Computed values

According to HSE06, the (11-20) surface of K3LaBr6 in R-3, no. 148 (12.4-Å-thick slab) has a computed smallest direct gap of 4.772 eV.

Measurements on bulk AgInTe2 (chalcopyrite, I-42d) find a band gap of 0.96 eV. According to HSE06, the (010) surface of AgInTe2 in Pna21, no. 33 (4.5-Å-thick slab) has a computed band-gap energy of 2.51 eV.

At the r2SCAN level, a neutral Ta vacancy in TiTaAl4 in I-4m2 (24-atom cell, from the pure elements) shows an energy of formation of 1.09 eV.

At the r2SCAN level, a neutral vacant Zn site (9-fold site) in Y3Pt2Zn9 in C2/m, no. 12 (28-atom supercell) shows a mean outward NN displacement Δr around the defect of -0.077 Å and a largest displacement magnitude among host-lattice atoms of 0.396 Å.

At the HSEsol level, a film with its surfaces parallel to the (100) planes of HfPd2Au6 (~12 Å thick, indexed on the ordered crystal's axes, outermost Au replaced by Cu) shows a work function φ of 4.55 eV.

According to LAK, a neutral Al vacancy (site 4 of 6) in Ta2NbNi3Al6 in Cm (36-atom cell) has a density of states within about 0.4 eV of the Fermi energy of 0.618 states/eV per atom.

According to LDA, the (110) surface of PdNiSb in F-43m, no. 216 (8.3-Å-thick slab) has a work function φ of 5.07 eV.

According to HSE06, a neutral vacant Br site in Rb2MgCl2Br2 in I4/mmm, no. 139 (35-atom supercell) has a computed largest gap near E_F of 3.979 eV, a computed E_gap (HOMO-LUMO) of 0.870 eV, a total magnetization of the cell of 1 μB and a max. atomic spin moment m_s of 0.068 μB.

According to r²SCAN+D4, ordered InP0.4As0.6 in I-4m2, no. 119 has a directionally averaged hole effective mass (harmonic mean) of 0.092 m_0.

At the N12 level, a neutral Co-on-Hf antisite in HfMnIr2Co2Al2 in P-4m2 (32-atom cell) shows a density of states within about 0.4 eV of the Fermi energy of 0.461 states/eV per atom, a spin polarization near E_F of 26.82 %, a total magnetization of the cell of 21.86 μB and a max. atomic spin moment m_s of 3.101 μB.

According to MS-B86bl, Ti substituting for Cr in Cr2B in I4/mcm (1 in 16) has a density of states within about 0.4 eV of the Fermi energy of 0.742 states/eV per atom.

According to r2SCAN, B2 YAl has an atomic volume of 23.4 Å3/atom.